DFT results

At the PBEsol level, Si: the Si(001) surface with 1 B, 2 Cl and 1 H added, structure e9865f shows an energy from the start of 0.15 eV.

At the PBEsol level, HfO2: polar orthorhombic HfO2 with 1 O and 2 Ti added, and 2 Hf removed, in charge state −2, structure 7c2b70 shows an energy from the start of -0.14 eV.

At the PBEsol level, TiN: the TiN(001) surface with 1 N, 1 O and 2 H added, structure 08a0b0 shows an energy from the start of -4.52 eV.

At the r2SCAN level, SiO2: α-quartz with 2 N, 1 P and 1 H added, and 1 O and 1 Si removed, in charge state +1, structure 7c294f shows an energy from the start of -3.16 eV.